Calculated properties

[BEEF-vdW] hexagonal MoPtS2Se2 in P-6m2 (remark: doubtful: it relaxed to a cell whose proportions differ from the given one's by over 8%): formation energy from the elements = -0.2 eV atom⁻¹
[hybrid DFT (HSE06)] orthorhombic V-Pt compound VPt in Cmmm: formation energy from the elements = -0.6 eV atom⁻¹
[DFT (PBEsol)] rhombohedral La3Au3BiSbPH3 in R3: formation energy from the elements = -0.8 eV atom⁻¹
[DFT (r2SCAN)] rhombohedral magnesium titanium nitride (MgTiN2) in R-3m: formation energy from the elements = -1.6 eV atom⁻¹